DFT results

HSE predicts that Li_Al in corundum (aluminium oxide) (charge -1, spin 1/2, about C1 symmetry, nucleus: O with 4 Al at 1.87 to 2.01 Å, 2.49 Å from the atom with the most spin) has an isotropic hyperfine interaction with the oxygen-17 nucleus of -17.0 MHz, an anisotropic ¹⁷O hyperfine coupling constant b (A∥ = a + 2b) of -19.8 MHz, a nuclear quadrupole coupling constant of ¹⁷O of -1.04 MHz, a η of 0.80, a Voronoi spin population of the atom of 0.111 electrons and a s contribution to the site's PAW-sphere spin magnetisation of 0.003 electrons.
PBEsol on HSE06 geometries predicts that Cu_i-Zr_Si in alpha-quartz silicon dioxide (charge 0, spin 1/2, about C1 symmetry, nucleus: O with 1 Si at 1.59 Å and 1 Zr at 1.94 Å, 4.05 Å from the atom with the most spin) (remark: this charge is never the stable one) has an isotropic hyperfine interaction with the oxygen-17 nucleus of -13.8 MHz, an anisotropic ¹⁷O hyperfine coupling constant b (A∥ = a + 2b) of -0.76 MHz, a nuclear quadrupole coupling constant of ¹⁷O of -2.47 MHz and a Voronoi spin population of the atom of 0.008 electrons.
HSE predicts that Sn_Zr in monoclinic zirconium oxide (charge -1, spin 1/2, about C1 symmetry, nucleus: O with 3 Zr at 2.13 to 2.21 Å and 1 Sn at 2.32 Å, 2.32 Å from the atom with the most spin) (remark: this charge is never the stable one) has an isotropic hyperfine interaction with the oxygen-17 nucleus of -101 MHz, an anisotropic ¹⁷O hyperfine coupling constant b (A∥ = a + 2b) of -11.1 MHz, a nuclear quadrupole coupling constant of ¹⁷O of -1.03 MHz, a η of 0.49, a Voronoi spin population of the atom of 0.090 electrons and a s contribution to the site's PAW-sphere spin magnetisation of 0.011 electrons.
DD-PBE0 on HSE06 geometries predicts that Ru_Ti in rutile titania in P42/mnm (charge +1, spin 3/2, about D2h symmetry, nucleus: O with 3 Ti at 1.95 to 1.96 Å, 4.09 Å from the atom with the most spin, mean of 8 alike) has an isotropic hyperfine interaction with the oxygen-17 nucleus of -0.15 MHz, an anisotropic ¹⁷O hyperfine coupling constant b (A∥ = a + 2b) of -0.27 MHz, a nuclear quadrupole coupling constant of ¹⁷O of 1.42 MHz and a Voronoi spin population of the atom of 0.003 electrons.
DD-PBE0 on HSE06 geometries predicts that Co_Hf in HfZrO4 (HZO) in Pc (polar orthorhombic phase, Hf and Zr in alternate (001) planes, charge -2, spin 3/2, about C1 symmetry, nucleus: O with 1 Zr at 2.05 Å, 1 Hf at 2.07 Å and 1 Co at 2.08 Å, 2.08 Å from the atom with the most spin) has an isotropic hyperfine interaction with the oxygen-17 nucleus of -12.0 MHz, an anisotropic ¹⁷O hyperfine coupling constant b (A∥ = a + 2b) of -2.23 MHz, a nuclear quadrupole coupling constant of ¹⁷O of 1.71 MHz and a Voronoi spin population of the atom of 0.035 electrons.
r²SCAN on HSE06 geometries predicts that N_O-Hf_Y in cubic yttrium(III) oxide in Ia-3 (charge -1, spin 1/2, on the Y site with 6 O at a mean 2.28 Å, about C1 symmetry, nucleus: O with 4 Y at 2.22 to 2.29 Å, 4.16 Å from the atom with the most spin) (remark: in a test radical the isotropic part was over 25% off the all-electron value) has an isotropic hyperfine interaction with the oxygen-17 nucleus of -18.1 MHz and an anisotropic ¹⁷O hyperfine coupling constant b (A∥ = a + 2b) of -3.79 MHz.
PBEsol on HSE06 geometries predicts that Cu_Hf in zircon-type hafnium orthosilicate (charge 0, spin 3/2, about Cs symmetry, nucleus: O with 1 Si at 1.64 Å, 1 Cu at 2.02 Å and 1 Hf at 2.27 Å, 2.02 Å from the atom with the most spin) (remark: a lower, rearranged state exists; the ground state is unsure) has an isotropic hyperfine interaction with the oxygen-17 nucleus of -21.8 MHz, an anisotropic ¹⁷O hyperfine coupling constant b (A∥ = a + 2b) of -6.24 MHz, a nuclear quadrupole coupling constant of ¹⁷O of 5.08 MHz and a Voronoi spin population of the atom of 0.145 electrons.
HSE gives N on O's site next to Zr on Hf's site in HfO2 in Pca21 (charge 0, spin 1/2, on the O site with 3 Hf at a mean 2.10 Å, about C1 symmetry, nucleus: O with 3 Hf at 2.04 to 2.14 Å, 2.81 Å from the atom with the most spin) (remark: the electron may be partly the host's own) an isotropic hyperfine interaction with the oxygen-17 nucleus of -9.42 MHz, an anisotropic ¹⁷O hyperfine coupling constant b (A∥ = a + 2b) of -4.10 MHz, a nuclear quadrupole coupling constant of ¹⁷O of 1.97 MHz, a η of 0.72, a Voronoi spin population of the atom of 0.023 electrons and a s contribution to the site's PAW-sphere spin magnetisation of 0.001 electrons.
DD-PBE0 on HSE06 geometries gives Cr_Zn in wurtzite zinc(II) oxide in P63mc (charge +1, spin 3/2, about Cs symmetry, nucleus: O with 1 Cr at 1.91 Å and 3 Zn at 1.99 to 2.04 Å, 1.91 Å from the atom with the most spin, mean of 2 alike) an isotropic hyperfine interaction with the oxygen-17 nucleus of -8.93 MHz, an anisotropic ¹⁷O hyperfine coupling constant b (A∥ = a + 2b) of -2.51 MHz, a nuclear quadrupole coupling constant of ¹⁷O of 1.16 MHz and a Voronoi spin population of the atom of 0.053 electrons.
r²SCAN on HSE06 geometries predicts that S_O-Li_Ga in beta-gallia (charge -1, spin 1/2, on the Ga site with 4 O at a mean 1.84 Å and the O site with 3 Ga at a mean 1.91 Å, about Cs symmetry, nucleus: O with 3 Ga at 1.83 to 1.95 Å, 2.96 Å from the atom with the most spin, mean of 2 alike) (remark: this charge is never the stable one; in a test radical the isotropic part was over 25% off the all-electron value) has an isotropic hyperfine interaction with the oxygen-17 nucleus of -9.10 MHz and an anisotropic ¹⁷O hyperfine coupling constant b (A∥ = a + 2b) of -4.66 MHz.
HSE gives La on Zr's site next to Y on Zr's site in ZrSiO4 in I41/amd (charge 0, spin 1, about C1 symmetry, nucleus: O with 1 Si at 1.65 Å and 2 Zr at 2.18 to 2.30 Å, 2.27 Å from the atom with the most spin) (remark: the defect's images may have set the spin's place) an isotropic hyperfine interaction with the oxygen-17 nucleus of -25.4 MHz, an anisotropic ¹⁷O hyperfine coupling constant b (A∥ = a + 2b) of -25.5 MHz, a nuclear quadrupole coupling constant of ¹⁷O of 3.70 MHz, a η of 0.82, a Voronoi spin population of the atom of 0.304 electrons and a s contribution to the site's PAW-sphere spin magnetisation of 0.008 electrons.
DD-PBE0 on HSE06 geometries predicts that Ru on Ge's site in rutile GeO2 in P42/mnm (charge 0, spin 1, about D2h symmetry, nucleus: O with 2 Ge at 1.86 to 1.90 Å and 1 Ru at 1.95 Å, 1.95 Å from the atom with the most spin, mean of 4 alike) has an isotropic hyperfine interaction with the oxygen-17 nucleus of -3.21 MHz, an anisotropic ¹⁷O hyperfine coupling constant b (A∥ = a + 2b) of -7.19 MHz, a nuclear quadrupole coupling constant of ¹⁷O of 6.53 MHz and a Voronoi spin population of the atom of 0.075 electrons.
r²SCAN on HSE06 geometries gives N_O-N_O in rocksalt magnesia (charge +3, spin 1/2, about C2v symmetry, nucleus: O with 6 Mg at 1.91 to 2.18 Å, 3.03 Å from the atom with the most spin, mean of 2 alike) (remark: in a test radical the isotropic part was over 25% off the all-electron value) an isotropic hyperfine interaction with the oxygen-17 nucleus of -1.89 MHz and an anisotropic ¹⁷O hyperfine coupling constant b (A∥ = a + 2b) of -1.18 MHz.
DD-PBE0 on HSE06 geometries predicts that V_In-W_In in bixbyite indium sesquioxide in Ia-3 (charge +1, spin 1/2, on the In site with 6 O at a mean 2.18 Å and the In site with 6 O at a mean 2.19 Å, about C1 symmetry, nucleus: O with 4 In at 2.16 to 2.22 Å, 2.66 Å from the atom with the most spin) (remark: this charge is never the stable one) has an isotropic hyperfine interaction with the oxygen-17 nucleus of -6.58 MHz, an anisotropic ¹⁷O hyperfine coupling constant b (A∥ = a + 2b) of -10.7 MHz and a Voronoi spin population of the atom of 0.058 electrons.
HSE gives Zn_Sn in rutile stannic oxide in P42/mnm (charge +1, spin 3/2, about Cs symmetry, nucleus: O with 2 Sn at 2.18 to 2.19 Å and 1 Zn at 2.28 Å, 2.88 Å from the atom with the most spin) (remark: a lower, rearranged state exists) an isotropic hyperfine interaction with the oxygen-17 nucleus of -16.5 MHz, an anisotropic ¹⁷O hyperfine coupling constant b (A∥ = a + 2b) of -44.0 MHz, a nuclear quadrupole coupling constant of ¹⁷O of -13.7 MHz, a η of 0.11, a Voronoi spin population of the atom of 0.929 electrons and a s contribution to the site's PAW-sphere spin magnetisation of 0.013 electrons.